First-principles data

Crystal, Theory, Remark, Result
TiPt8/InGaP2(001) Schottky contact, r2SCAN, -, interface energy 0.07 J m⁻²
tetragonal Mn2Au(001) on a tetragonal silver gallium telluride (101) substrate, r²SCAN+rVV10, this method failed a lab check: work of separation, separation work 1.82 J m⁻²